First-principles data

| Compound | Symmetry | Method | Formation energy from the elements [eV atom⁻¹] |
|---|---|---|---|
| Sr3PtGa3Ge2 | P-62m | DFT-r2SCAN | -0.64 |
| Pd$_3$Bi | I4/mmm, No. 139 | DFT-r2SCAN | -0.23 |
| Ca3MgPd3 | Cmcm | DFT-r2SCAN | -0.67 |
| C$_7$H$_4$IN | P2$_1$/c, No. 14 | r2SCAN+rVV10 | 0.15 |
| Ba$_2$InSn$_3$ | Fmmm, No. 69 | DFT-r2SCAN | -0.61 |
| Ag$_3$AmS$_3$ | R-3, No. 148 | DFT-r2SCAN | -0.78 |
| MgSn$_3$Te$_4$ | P4/mmm, No. 123 | r2SCAN+rVV10 | -0.44 |
| C8H9F8N4NiP | P4/nmm | r2SCAN+rVV10 | -0.91 |
| CaHf$_2$N$_3$ | P6$_3$/mmc, No. 194 | DFT-r2SCAN | -1.84 |
| ZnCrO$_3$ | C2/c, No. 15 | r2SCAN+U | -1.89 |
| KRa$_2$BiO$_5$ | Immm, No. 71 | DFT-r2SCAN | -1.94 |
| TbMn$_2$O$_5$ | Pbam, No. 55 | r2SCAN+U | -2.69 |
| TlCeSn$_2$Br$_8$ | P2/m, No. 10 | r2SCAN+U | -1.28 |
| Cs$_2$Zr$_7$CBr$_{18}$ | R-3, No. 148 | r2SCAN+rVV10 | -1.70 |
| Cs5U2S4ICl8 | Immm | r2SCAN+rVV10 | -2.02 |
| LaCu$_4$Si$_2$ | Cmmm, No. 65 | DFT-r2SCAN | -0.40 |
| Tl2TiS3 | P21/m | r2SCAN+rVV10 | -1.00 |
| C12H16BrFN2Pd | P-1 | r2SCAN+rVV10 | -0.15 |
| CaCoIn$_6$ | P4/mmm, No. 123 | DFT-r2SCAN | -0.15 |
| MgZrPd$_2$Cu$_2$Al$_2$ | P-4m2, No. 115 | DFT-r2SCAN | -0.53 |
| La$_2$AuZnSi$_2$ | P-6m2, No. 187 | DFT-r2SCAN | -0.81 |
| La2Rh5Cu2In | P4/mbm | DFT-r2SCAN | -0.47 |
| Rb$_4$TlCu$_3$F$_{12}$ | Im-3m, No. 229 | r2SCAN+U | -2.35 |
| Tl$_3$Mn$_2$VSe$_6$ | C2/m, No. 12 | DFT-r2SCAN | -0.71 |